DFT results

compound, space group, system, theory, remark, result
Ta₅RuGe₂, P-4m2, at the lattice parameters of V₅RuGe₂, r2SCAN, -, average DOS within approximately ±0.2 eV of the Fermi level 0.303 states/eV per atom
C₁₄H₁₂Br₄, P-1, -, LDA, doubtful, hole conductivity effective mass (directional harmonic mean) 2.221 m₀
Ta3V4, I4/mmm, -, PBEsol, -, average DOS within approximately ±0.2 eV of the Fermi level 1.611 states/eV per atom; modulus of rigidity (Hill average) 48.21 GPa; Hill-averaged Young's modulus 133.9 GPa; C11 288.0 GPa; C12 154.9 GPa; C13 156.7 GPa
Al2PAs, Pmn21, -, HSE06, doubtful: it includes the strain energy of another functional's geometry, formation enthalpy -0.68 eV/atom
MnAl₂, P4/mmm, 120° magnetic spiral, PBEsol, -, calculated band gap E_g 0.00 eV
Co₂Si₃, P-4c2, -, HSE06, -, calculated band gap E_g 0.00 eV
Pd₅CuCd₄, P4/mmm, -, PET-OMat-S (machine-learned potential), -, formation enthalpy -0.36 eV/atom
Ti₆NbAl₅, P2/m, pressure: 12 GPa, BLYP, -, calculated band gap E_g 0.00 eV